r²SCAN predicts that NiAs-type IrSn has an rms group velocity of electrons at the Fermi energy of 9.18 10⁵ m/s, a plasma frequency ωp along a of 6.91 eV, a plasma frequency along the b axis of 6.91 eV and a plasma frequency for light polarized along c of 5.32 eV.

HSE predicts that Zn3Mn9O16 (P-4m2, no. 115) (remark: the magnetic order is undecided) has a magnetization M of 0.18 μB per atom.